Computed values

BaSrCaFeO<sub>5</sub> (Imm2, #44), at 8 GPa | GGA-PBEsol (remark: doubtful) | net magnetic moment μ: 0.3 Bohr magnetons per atom
Mg<sub>6</sub>RhAg (I4/mmm, #139) | PET-OMat-S (machine-learned potential) | elastic stiffness c44: 47.88 GPa | Voigt-Reuss-Hill Poisson ratio ν<sub>VRH</sub>: 0.283 | v<sub>L</sub> (polycrystal): 4.757 km s⁻¹ | polycrystalline shear wave velocity: 2.618 km s⁻¹ | Debye temperature Θ<sub>D</sub> from the average sound velocity: 322.9 K
CdIn<sub>2</sub>GeO<sub>6</sub> (R3, #146) | DD-r²SCANH | theoretical smallest direct gap: 3.780 eV
HfZrNbTe6 (P3m1) | rVV10 | near-Fermi-level density of states (DOS, window half-width ≈ 0.2 eV): 0.500 states/eV per atom | Hill shear modulus: 20.92 GPa | Hill-averaged Young's modulus: 51.51 GPa | elastic stiffness c11: 76.12 GPa | elastic stiffness c12: 16.28 GPa | elastic stiffness c13: 16.67 GPa
In<sub>2</sub>GaAl<sub>3</sub>Sb<sub>6</sub> (P-4m2, #115) | PET-OMAD-S+D3(BJ) (machine-learned potential) | lowest ω<sub>opt</sub>(Γ) (< 0 if imaginary): 35.26 cm^-1 | orientation-averaged phonon thermal conductivity at 300 K: 9.759 W/(m·K) | κ<sub>L</sub> (⊥ c, 300 K): 10.85 W/(m·K) | c-axis lattice thermal conductivity at 300 K: 7.587 W/(m·K) | average lattice thermal conductivity of the isotopically pure crystal at 300 K: 9.825 W/(m·K)
Al<sub>2</sub>B<sub>4</sub>N<sub>3</sub>P<sub>3</sub> (C222, #21), uniaxial [100] strain of +3% | mBJ | theoretical smallest direct gap: 1.400 eV
LiCdPTe<sub>4</sub> (I-4, #82), uniaxial [110] strain of -1.6% | r²SCAN | lowest ω<sub>opt</sub>(Γ) (< 0 if imaginary): 27.20 cm^-1
In<sub>7</sub>NP<sub>6</sub> (I-4m2, #119) | r²SCAN | E<sub>f</sub>: -0.3 eV per atom
KNaLiP (R3m, #160) | MACE-MPA-0 (machine-learned potential) | lowest ω<sub>opt</sub>(Γ) (< 0 if imaginary): 88.66 cm^-1
WC-type NbN (P-6m2, #187), uniaxial [11-20] strain of -2% | DFT-LDA | near-Fermi-level density of states (DOS, window half-width ≈ 0.2 eV): 0.119 states/eV per atom | total energy per atom referenced to zero strain: 7.705 meV/atom | uniaxial normal stress (compression negative): -11.54 GPa
BaMg<sub>2</sub>Sb<sub>2</sub> (Fddd, #70) | r²SCAN (remark: without LO-TO splitting) | ω<sub>max</sub>(Γ): 281 cm^-1
MoW3 (Immm), +2% biaxial strain in the (010) plane, other dimensions held | PET-OMat-S (machine-learned potential) (remark: without LO-TO splitting) | ω<sub>max</sub>(Γ): 227 cm^-1
Sc<sub>2</sub>Mn<sub>3</sub>RuSi<sub>4</sub> (C222, #21) | PBEsol+DMFT | largest persistent d-electron local moment in the paramagnet: 2.562 μB | largest instantaneous d-shell moment m<sub>inst</sub>: 2.953 μB
Hf<sub>3</sub>Ge<sub>3</sub>N<sub>8</sub> (R-3m, #166), -3% (11-20) biaxial strain | r²SCAN | total (electronic + ionic) dielectric constant: 23
cubic Laves phase NbCr<sub>2</sub>, uniaxial [110] strain of -1.2% | WC | near-Fermi-level density of states (DOS, window half-width ≈ 0.2 eV): 1.168 states/eV per atom
GaAl<sub>2</sub>As<sub>3</sub> (Cmc2<sub>1</sub>, #36), at the lattice parameters of GaAl<sub>2</sub>P<sub>3</sub> | HSE | theoretical smallest direct gap: 2.305 eV
Ga<sub>3</sub>As<sub>2</sub>Sb (Cmc2<sub>1</sub>, #36) | r²SCAN | E<sub>f</sub>: -0.3 eV per atom
Ag<sub>3</sub>CuAl<sub>2</sub> (P3m1, #156) | PET-OMAD-S (machine-learned potential) | V/N: 16 Å³/atom
Li<sub>2</sub>CdSiTe<sub>4</sub> (I-42m, #121) | GGA-PBEsol | lowest ω<sub>opt</sub>(Γ) (< 0 if imaginary): 37.78 cm^-1
Ta<sub>2</sub>Cu<sub>2</sub>Si<sub>2</sub>AsP (P4mm, #99) | PET-OMat-S (machine-learned potential) | Hill shear modulus: 46.42 GPa | Hill-averaged Young's modulus: 126.4 GPa | elastic stiffness c11: 229.0 GPa | elastic stiffness c12: 148.0 GPa | elastic stiffness c13: 107.5 GPa | elastic stiffness c33: 201.8 GPa
LaYAg2Te4 (P21) | HSE | theoretical VBM–CBM gap: 1.4 eV
Hf<sub>3</sub>C<sub>2</sub>N (P-3m1, #164) | HSE | elastic stiffness c33: 520.8 GPa | elastic stiffness c44: 205.9 GPa | Voigt-Reuss-Hill Poisson ratio ν<sub>VRH</sub>: 0.187 | v<sub>L</sub> (polycrystal): 6.388 km s⁻¹ | polycrystalline shear wave velocity: 3.963 km s⁻¹ | Debye temperature Θ<sub>D</sub> from the average sound velocity: 564.9 K
Zr<sub>3</sub>Sc<sub>3</sub>Ru<sub>2</sub>Pt<sub>4</sub> (I4/mmm, #139) | r²SCAN+D3(BJ)+SOC | near-Fermi-level density of states (DOS, window half-width ≈ 0.4 eV): 0.592 states/eV per atom
Mg4SSe2Te (R3m) | PET-OMat-S (machine-learned potential) | V/N: 28 Å³/atom